First-principles data

Calculations on IrCu<sub>4</sub>Al<sub>3</sub> in P3m1 with DFT-PBEsol yield a lowest optical phonon at the zone centre (negative if imaginary) of 42.66 cm⁻¹, a resistivity from phonons at 300 K (in the basal plane) of 15.42 μΩ cm, a resistivity from phonons at 300 K (along c) of 16.79 μΩ cm, an electron-phonon coupling constant λ of 0.346 and an electrons' mean free path at 300 K of 8.860 nm.

With DFT (r2SCAN), we obtain for B<sub>2</sub>AsSb in R3m a lowest optical phonon at the zone centre (negative if imaginary) of 116.9 cm⁻¹, a mean lattice thermal conductivity at 300 K of 299.4 W/(m K), a lattice thermal conductivity across the c axis at 300 K of 351.3 W/(m K), a lattice thermal conductivity along the c axis at 300 K of 195.7 W/(m K) and a mean lattice thermal conductivity at 300 K with a single isotope of each element of 394.3 W/(m K).